First-principles data

| Compound | System | Method | Remark | Core-level Zn 2p binding-energy shift (relative to its element's mean in the defect-free film) [eV] |
|---|---|---|---|---|
| amorphous InGaZnO4 (cooled at 3 K/ps) | Zn atom (neighbours O at 1.95, 2.00 and 2.05 Å; H at 1.75 Å; nearest metal Ga at 2.94 Å; 1.75 Å from the defect) at an O vacancy holding one H (charge +1; as H on metal; the missing O was bonded to 3 In and 1 Zn; nearest metals Zn at 2.0 Å, In at 2.0 Å, In at 2.7 Å, In at 3.1 Å and Ga at 3.3 Å) | HSE06 ΔSCF on r2SCAN geometries | not checked against measurements; a learned potential made the glass; without the cell's charged background, about 0.2 eV higher per unit of positive charge | 0.12 |